transition-state theory on rev-vdW-DF2//r²SCAN+rVV10 (no better than guessing on published processes) run on uncovered Cu(111) compared with a SiOCH surrogate, methylated amorphous SiO₂ carrying 2.8 Si-bound CH₃ and 1.4 OH per nm², initial uptake of bis(ethylcyclopentadienyl)ruthenium after the inhibitor CF3COOH (100 Pa; a layer with a one-molecule gap in each cell wherever it stays), precursor at 10 Pa (remark: this method missed its lab check on sticking probabilities; first steps on ideal surfaces, not a film's selectivity; one patch of a glass that a learned potential made; the limits are for a further step that takes 1 s or no time; the slab may have a lower form; this approach missed its lab check on selectivity; uptake on Cu(111) is rough; uptake on SiOCH may be too high) finished: minimum log10 ratio of the uptake rate on Cu(111) to that on SiOCH at 150 °C = 7.3, minimum log10 ratio of the uptake rate on Cu(111) to that on SiOCH at 350 °C = 8.9, upper limit of log10 of the uptake rate on Cu(111) over that on SiOCH at 150 °C = 10.2, upper limit of log10 of the uptake rate on Cu(111) over that on SiOCH at 350 °C = 10.4